Computed values

## CsLa2NaTe4 [No. 10]
vdW-DF3-opt2 results
ΔHf: -1.44 eV atom⁻¹

## CZr6 [No. 162]
DFT-LDA results
remark: doubtful: it includes the strain energy of another functional's geometry
ΔHf: -0.20 eV atom⁻¹